Computed values

At the optB86b-vdW level, Pt2Sc2SnTe [P-4m2] shows a volume of 21.6 Å³/atom.
According to r²SCAN, B4CrZr [Cmmm] (wavelength: 633, thickness: 10) has a plasma energy (minimum over polarisation directions) of 2.62 eV, a R(633 nm) of 53 %, a negative of the ratio of the real to the imaginary part of the permittivity at 633 nm of 0.00, a perceptual lightness L* of 76, a CIELAB a* of 2 and a b* color value (+ yellow, − blue) of 3.
According to r²SCAN, Os3Sc6Y [P4/mmm] has a density ρ of 7.24 g/cm3, a signed distance to the hull of all other phases (positive above) of 29 meV per atom, an E_coh of 5.63 eV per atom and a N(EF) of 0.59 per eV per atom.
At the HSE06 level, KSbTe2 [Fd-3m] shows a calculated Eg (direct) of 1.45 eV.
At the r2SCAN+rVV10 level, SrGa2P2 [P63/mmc] shows a conduction-band density of states effective mass of 1.22 m_e, a m*e along the lightest axis of 0.24 m_e, a m*e along the heaviest axis of 1.47 m_e, a CB to CB+1 separation ΔE at the CBM k-point of 0.19 eV, a DOS effective mass md* for holes of 0.22 m_e and a hole effective mass in the lightest direction of 0.09 m_e.
According to r2SCAN with spin-orbit coupling, TlInCl2 [Fm-3m] has a r²SCAN spin-splitting energy ΔE at the VBM of 0.000 meV, a Rashba parameter at the VBM (r2SCAN) of 0.00 eV Å, a r2SCAN spin splitting at the conduction band minimum of 0.000 meV, an αR (CBM, r2SCAN) of 0.00 eV Å and a valley splitting at the valence band maximum (r2SCAN) of 0.000 meV.
Experimentally, CaTa2O6 (phase not stated) has a band gap of 4.0 eV. According to PBE0, calcium metatantalate [P-31m] has a calculated Eg (direct) of 6.70 eV, a calculated band-gap energy (incl. SOC) of 6.67 eV and a density ρ of 6.87 g/cm3.
At the r2SCAN with independent particles and HSE06's gap, at long wavelengths level, CdGeS3 [I-42d] shows a Δn(ω→0) in the IPA of 0.072 and a long-wavelength refractive index (IPA) of 2.30.
According to r²SCAN, SrPt2Si2 [I4/mmm] has a hyperbolic bandwidth of 0.00 eV, a C*ab of 28, a perceptual lightness L* of 79, a CIELAB a* of -3, a b* color value (+ yellow, − blue) of 28 and a plasma energy (minimum over polarisation directions) of 5.10 eV.
According to r²SCAN, CrInS3 [R3c] (remark: the magnetic order is undecided) has a max. atomic moment of 2.78 μ_B, a magnetization of 0.36 T and an energy change from FM to the most stable non-FM ordering of 0.7 meV per magnetic atom.
At the r2SCAN+rVV10 level, K2O3Sn2 [I213] shows a net spin moment of 0.00 μB per atom.
According to r2SCAN+rVV10, H3Na3SSe2 [Cm] has a maximum n⁷p²/(ρv) for Brillouin scattering of 495.3 10⁻⁹ m² s/kg, a pressure derivative of the average refractive index (dn/dP) of 22.72 10⁻³ per GPa, a stress-optical constant C_max of 100.4 per TPa and a maximum acousto-optic figure of merit M2 for longitudinal waves of 23.59 10⁻¹⁵ s³/kg.